Calculated properties

| Formula | Symmetry | Method | Remark | V/N [Å^3/atom] |
|---|---|---|---|---|
| tetragonal Sb4GaN4As | I-4m2, no. 119 | SCAN | - | 18.2 |
| rhombohedral ordered Ge0.8Sn0.2Se0.4Te0.6 | R3m, no. 160 | PBEsol | - | 25.2 |
| monoclinic Sn3S2Se | C2/c, no. 15 | GAM | doubtful: this method may have relaxed the cell to another structure than the given one | 29.4 |
| tetragonal GaNi3 | I4/mmm, no. 139 | PBEsol | - | 11.0 |